First-principles data

r2SCAN with semicore states predicts that an In atom (bonded to 5 O at 2.02 to 2.19 Å) in low-density amorphous InGaZnO$_4$ (5.24 g/cm³) (defect-free, quenched sample 8) (remark: such values missed their lab check, which had only other elements; a learned potential made the glass) has a quadrupole coupling C_Q of ¹¹⁵In of -247 MHz.